{"formula": "H4 N2 Sr1", "sg": "Fddd, No. 70", "case": "point defect Sc_{Sr}, sublattice concentration 1/4", "xc": "rVV10", "remark": "doubtful", "net spin moment of the cell [μB]": 0.001, "largest spin moment on one atom [μB]": 0.000}
{"formula": "21R-silicon carbide", "case": "point defect Se_{C} (site 1 of 7), 14.3% Se-doped", "xc": "DFT (r2SCAN)", "remark": "doubtful", "net spin moment of the cell [μB]": 0.247, "largest spin moment on one atom [μB]": 0.129}
{"formula": "kesterite-type Cu₂ZnGeTe₄", "case": "point defect Ta_{Cu} (site 2 of 2), sublattice concentration 1/8", "xc": "DFT (LDA)", "remark": "doubtful", "net spin moment of the cell [μB]": 0.210, "largest spin moment on one atom [μB]": 0.033}
{"formula": "CuAl2-type iron digermanide", "case": "point defect Zr_{Fe}, sublattice concentration 1/8", "xc": "DFT (PBEsol)", "remark": "doubtful", "net spin moment of the cell [μB]": 8.221}
{"formula": "ordered Mg₀.₈₇₅Zn₀.₁₂₅O", "sg": "P4/mmm, No. 123", "case": "point defect Ag_{Mg} (site 4 of 4), sublattice concentration 1/28", "xc": "DFT (PBEsol)", "net spin moment of the cell [μB]": 1, "largest spin moment on one atom [μB]": 0.382}
{"formula": "Mo2 S1 Te7 W2", "sg": "P3m1, No. 156", "case": "neutral point defect V_{Te} (site 5 of 7), 36-atom simulation cell", "xc": "rVV10", "net spin moment of the cell [μB]": 2.01, "largest spin moment on one atom [μB]": 0.588}
{"formula": "B1 C2 F2 Li1 O4", "sg": "Cmcm, No. 63", "case": "point defect Cl_{O} (site 1 of 2), sublattice concentration 1/16", "xc": "DFT (r2SCAN)", "net spin moment of the cell [μB]": 1, "largest spin moment on one atom [μB]": 0.202}
{"formula": "langasite-type Ba₃Fe₃Si₂NbO₁₄", "case": "point defect B_{Si}, sublattice concentration 1/4", "xc": "DFT (r2SCAN)", "remark": "not the ground state", "net spin moment of the cell [μB]": 29, "largest spin moment on one atom [μB]": 3.858}
{"formula": "Sc2VPt9", "sg": "P4/mmm", "case": "neutral Pt-on-Sc antisite, 24-atom cell", "xc": "DFT (r2SCAN)", "remark": "doubtful", "net spin moment of the cell [μB]": 2.075, "largest spin moment on one atom [μB]": 1.377}
{"formula": "trivanadium heptoxide (V₃O₇)", "sg": "Pmmn, No. 59", "case": "point defect Cl_{O} (site 1 of 3), sublattice concentration 1/28", "xc": "DFT (LDA)", "remark": "doubtful: the moment doesn't fit the electron count, so bands are partly filled on this k-mesh", "net spin moment of the cell [μB]": 4.648, "largest spin moment on one atom [μB]": 1.236}
{"formula": "monoclinic nickel tungstate", "case": "point defect Pd_{Ni}, 12.5% Pd-doped", "xc": "vdW-DF", "remark": "not the ground state", "net spin moment of the cell [μB]": 12, "largest spin moment on one atom [μB]": 1.558}
{"formula": "Ba1 S4 Sr1 Ti1", "sg": "P2₁/m, No. 11", "case": "point defect Bi_{Sr}, sublattice concentration 1/4", "xc": "vdW-DF2", "net spin moment of the cell [μB]": 1, "largest spin moment on one atom [μB]": 0.598}
{"formula": "Cl12 Co1 Sc7", "sg": "R3̄, No. 148", "case": "point defect Zr_{Sc} (next to 5 Cl and 1 Co), sublattice concentration 1/14", "xc": "DFT (r2SCAN)", "net spin moment of the cell [μB]": 1, "largest spin moment on one atom [μB]": 0.434}
{"formula": "CaCoOS", "sg": "Cmc21", "case": "neutral H interstitial, 32-atom cell", "xc": "r2SCAN+rVV10", "net spin moment of the cell [μB]": 1, "largest spin moment on one atom [μB]": 2.267}
{"formula": "ilmenite magnesium titanate", "case": "point defect Ga_{Mg}, sublattice concentration 1/8", "xc": "DFT (r2SCAN)", "net spin moment of the cell [μB]": 1, "largest spin moment on one atom [μB]": 0.110}
{"formula": "iron(III) niobate (FeNbO₄)", "sg": "C2/m, No. 12", "xc": "hybrid DFT (HSE06)", "net spin moment of the cell [μB]": 30, "largest spin moment on one atom [μB]": 4.110}
{"formula": "HPbOI", "sg": "Pnma", "case": "Sb substituting for Pb, 25% Sb", "xc": "optB88-vdW", "net spin moment of the cell [μB]": 1, "largest spin moment on one atom [μB]": 0.339}
{"formula": "1T-platinum disulfide", "sg": "P3̄m1, No. 164", "case": "point defect Fe_{Pt}, 11.1% Fe-doped", "xc": "mTASK", "remark": "doubtful: the moment doesn't fit the electron count, so bands are partly filled on this k-mesh", "net spin moment of the cell [μB]": 1.48, "largest spin moment on one atom [μB]": 1.931}
{"formula": "β-bismuth tantalate", "case": "point defect Hf_{Bi} (site 2 of 2), sublattice concentration 1/4", "xc": "DFT (PBEsol)", "remark": "doubtful: the cell isn't fully relaxed", "net spin moment of the cell [μB]": 0.130, "largest spin moment on one atom [μB]": 0.017}
{"formula": "andalusite (Al₂SiO₅)", "case": "point defect Hg_{Al} (5-fold site), sublattice concentration 1/8", "xc": "DFT (LDA)", "net spin moment of the cell [μB]": 0.999, "largest spin moment on one atom [μB]": 0.269}
{"formula": "stannite Cu2CdSnS4", "sg": "I-42m", "case": "Fe substituting for Cu, 1 in 8", "xc": "DFT (PBEsol)", "net spin moment of the cell [μB]": 3.074, "largest spin moment on one atom [μB]": 2.629}
{"formula": "Mg1 O3 V1", "sg": "Cmcm, No. 63", "case": "point defect Na_{Mg}, sublattice concentration 1/6", "xc": "DFT (r2SCAN)", "net spin moment of the cell [μB]": 5, "largest spin moment on one atom [μB]": 0.734}
{"formula": "As1 Ga4 In2 N5", "sg": "P3, No. 143", "case": "neutral point defect V_{N} (next to 3 Ga and 1 In), 36-atom simulation cell", "xc": "hybrid DFT (HSE06)", "remark": "doubtful", "net spin moment of the cell [μB]": 0.000, "largest spin moment on one atom [μB]": 0.000}
{"formula": "strontium hexafluorotitanate (SrTiF₆)", "sg": "Fm3̄m, No. 225", "case": "Ti-site vanadium, sublattice concentration 1/4", "xc": "PBEsol+SOC", "net spin moment of the cell [μB]": 1, "largest spin moment on one atom [μB]": 0.950, "largest orbital moment on one atom, in size [μB]": 0.428}
{"formula": "Au1 Cu1 F6", "sg": "R3̄, No. 148", "case": "point defect Zn_{Au}, sublattice concentration 1/4", "xc": "TM", "remark": "doubtful: a missing or small moment may come from starting with too little spin, or none", "net spin moment of the cell [μB]": 0.000, "largest spin moment on one atom [μB]": 0.000}
{"formula": "Hg1 S6 Zn5", "sg": "P3m1, No. 156", "case": "point defect Bi_{S} (site 5 of 6), sublattice concentration 1/24", "xc": "r2SCAN+D3(BJ)-ATM", "remark": "doubtful: the moment doesn't fit the electron count, so bands are partly filled on this k-mesh", "net spin moment of the cell [μB]": 0.778, "largest spin moment on one atom [μB]": 0.192}
{"formula": "In6 O12 W1", "sg": "R3̄, No. 148", "case": "point defect N_{O} (4-fold site), 8.33% N-doped", "xc": "AM05", "net spin moment of the cell [μB]": 1, "largest spin moment on one atom [μB]": 0.611}
{"formula": "boron monoselenide (BSe)", "case": "point defect C_{B} in a sheet, sublattice concentration 1/32", "xc": "DFT (r2SCAN)", "net spin moment of the cell [μB]": 1, "largest spin moment on one atom [μB]": 0.238}
{"formula": "chalcopyrite ZnSiAs2", "sg": "I-42d", "case": "Nb substituting for Zn, 10% Nb", "xc": "N12", "net spin moment of the cell [μB]": 1, "largest spin moment on one atom [μB]": 0.549}
{"formula": "Ti3GeO8", "sg": "P-4m2", "case": "Nb substituting for Ti (site 1 of 2), 1 in 12", "xc": "r2SCAN+D3(BJ)-ATM", "remark": "doubtful: the moment doesn't fit the electron count, so bands are partly filled on this k-mesh", "net spin moment of the cell [μB]": 0.555, "largest spin moment on one atom [μB]": 0.059}
{"formula": "Ni2ZrSnO6", "sg": "R3", "case": "neutral Zr-on-Ni antisite (site 1 of 2), 40-atom cell", "xc": "GAM", "remark": "not the ground state", "net spin moment of the cell [μB]": 12, "largest spin moment on one atom [μB]": 1.426}
{"formula": "magnesium ferrite (MgFe₂O₄)", "sg": "P2/m, No. 10", "case": "point defect Ti_{Fe}, sublattice concentration 1/8", "xc": "DFT (PBEsol)", "net spin moment of the cell [μB]": 4.024, "largest spin moment on one atom [μB]": 3.390}